First-principles data

r²SCAN+rVV10 run on FrCu₃SeS (P3m1, no. 156) finished: field gradient Vzz (Fr) = -0.98 ×10²¹ V/m², field gradient's asymmetry (Fr) = 0.00, field gradient Vzz (Cu) = -7.87 ×10²¹ V/m², field gradient's asymmetry (Cu) = 0.02, quadrupole coupling size (Cu) = 41.9 MHz, highest NQR line (Cu) = 20.9 MHz
r2SCAN run on La₂ScInO₆ (P2₁/c, no. 14) finished: field gradient Vzz (La) = -13.1 ×10²¹ V/m², field gradient's asymmetry (La) = 0.16, quadrupole coupling size (La) = 65.3 MHz, highest NQR line (La) = 14.0 MHz, field gradient Vzz (Sc) = -0.73 ×10²¹ V/m², field gradient's asymmetry (Sc) = 0.88
r²SCAN+rVV10 run on RbLaMgCl6 (P-31c) finished: field gradient Vzz (Cl) = -3.52 ×10²¹ V/m², field gradient's asymmetry (Cl) = 0.87, quadrupole coupling size (Cl) = 6.96 MHz, highest NQR line (Cl) = 3.89 MHz
r2SCAN run on SrLa₂Pd₄As₄ (Pmmm, no. 47) finished: field gradient Vzz (Sr) = 1.62 ×10²¹ V/m², field gradient's asymmetry (Sr) = 0.05, quadrupole coupling size (Sr) = 12.0 MHz, highest NQR line (Sr) = 1.99 MHz, field gradient Vzz (La) = 2.26 ×10²¹ V/m², field gradient's asymmetry (La) = 0.17
r2SCAN run on Pd₆Ag₅Bi (Cmmm, no. 65) finished: field gradient Vzz (Bi) = -19.7 ×10²¹ V/m², field gradient's asymmetry (Bi) = 0.03, quadrupole coupling size (Bi) = 201 MHz, highest NQR line (Bi) = 33.5 MHz
r2SCAN run on Y₂Sc₄Si₃O₂ (I4/mmm, no. 139) finished: field gradient Vzz (O) = -0.19 ×10²¹ V/m², field gradient's asymmetry (O) = 0.00, quadrupole coupling size (O) = 0.119 MHz, highest NQR line (O) = 0.036 MHz
r²SCAN+rVV10 run on Pb₂Hf₃S₈ (C2/m, no. 12) finished: field gradient Vzz (Pb) = -9.89 ×10²¹ V/m², field gradient's asymmetry (Pb) = 0.89
r2SCAN run on Hf₂Ta₃Ru (P6₃/mmc, no. 194) finished: field gradient Vzz (Hf) = -11.8 ×10²¹ V/m², field gradient's asymmetry (Hf) = 0.00, quadrupole coupling size (Hf) = 960 MHz, highest NQR line (Hf) = 206 MHz, field gradient Vzz (Ta) = -7.92 ×10²¹ V/m², field gradient's asymmetry (Ta) = 0.53